| compound | symmetry | case | theory | remark | result |
|---|---|---|---|---|---|
| rutile germanium dioxide | P4$_2$/mnm | point defect Zn$_\text{Ge}$, charge +1, spin 3/2, about C2h symmetry, nucleus: O with 2 Ge at 1.86 Å and 1 Zn at 1.95 Å, 2.84 Å from the atom with the most spin, mean of 2 alike | PBEsol on HSE06 geometries | another electronic state than HSE06's; not a gapped ground state in this method | ¹⁷O isotropic hyperfine coupling constant -6.11 MHz; ¹⁷O anisotropic hfi parameter (A∥ − a)/2 -3.16 MHz; nuclear quadrupole coupling constant of ¹⁷O 7.13 MHz; spin-up minus spin-down electron count in the atom's Voronoi cell 0.112 electrons |
| interstitial H in amorphous In-Mg oxide (In:Mg = 5:1) | - | mean over sites | HSE06 | a learned potential made the glass; not checked against measurements; the RPA puts such levels lower in energy; some of its traps are shallow in r2SCAN, and may ionise in a larger cell | transition level ε(1-/1+) measured down from the CBM -1.04 eV; E$_C$ − ε(+1/-1) after any downhill hop in each charge state -1.04 eV |